First-principles data

Task: estimate the r2SCAN+rVV10 result for CsMnAs (P4/nmm).
Answer: field gradient Vzz (Cs) 0.135 ×10²¹ V/m², field gradient's asymmetry (Cs) 0.00, quadrupole coupling size (Cs) 0.011 MHz, highest NQR line (Cs) 0.002 MHz, field gradient Vzz (Mn) 2.53 ×10²¹ V/m² and field gradient's asymmetry (Mn) 0.00

Task: estimate the r2SCAN meta-GGA result for K2AgAuO4 (Amm2).
Answer: mean Bader charge (K) 0.86 e, mean Bader charge (Ag) 1.11 e, mean Bader charge (Au) 1.07 e and mean Bader charge (O) -0.98 e